formula, symmetry, case, method, remark, result
WSTe, "R3m, No. 160", -, revPBE, -, calculated smallest direct gap 1.664 eV
bct Sn, I4/mmm, -1.2% biaxial strain in the (110) plane, LAK, -, "density of states within about 0.2 eV of the Fermi level 0.532 states/eV per atom; mean Fermi velocity 15.30 10⁵ m/s; mean in-plane stress, positive in tension -0.370 GPa"
NaLiI6O16, "P-4, No. 81", pressurized to 10 GPa, r2SCAN meta-GGA, -, volume 12.5 Å³/atom
delta′-niobium mononitride, "P63/mmc, No. 194", "(0001) biaxial strain, ε = +1.6%", PET-MAD-S 1.6 (machine-learned potential), -, "energy relative to the unstrained cell 10.61 meV/atom; mean in-plane stress, positive in tension 9.699 GPa"
Ti3Nb3Al2C4, "P-3m1, No. 164", "(10-10) biaxial strain, ε = +1.5%", RPBE, -, density of states within about 0.4 eV of the Fermi level 0.327 states/eV per atom
rubidium-intercalated graphite (RbC8), -, uniaxially strained by -1.2% along [010], r2SCAN meta-GGA, doubtful, density of states within about 0.4 eV of the Fermi level 0.174 states/eV per atom
ScGa5N6, Cm, -, GFN1-xTB (tight binding), -, lowest optical phonon at the zone centre (negative if imaginary) 71.45 cm⁻¹
ordered Sc0.5Ga0.5N, "P4/mmm, No. 123", -, DFT (PBE), -, volume 10.8 Å³/atom
Ca3Fe2Ge4O14, "P321, No. 150", -, PBE+U, -, lattice constant a 8.289 Å; lattice constant c 4.920 Å
SnSiGe2O8, "P-1, No. 2", -, HSE06@PBE, -, calculated band gap 3.78 eV
ZnSnO3 (zinc tin trioxide), "R32, No. 155", -, DFT (PBE), -, electron effective mass 0.17 m_e
Rb2PdTe2, Immm, -, DFT (PBE), -, volume 37.1 Å³/atom